Within HSE06 hybrid DFT, Al_Ga near the a-SiO2/a-InGaZnO4 interface (model 2) (z = 2.3 Å into amorphous InGaZnO4, with z = 0 at interface 1) (remark: one site in one model; shallow levels aren't counted) is found to have a stable charge across the gap of amorphous InGaZnO4 of 0.00 e.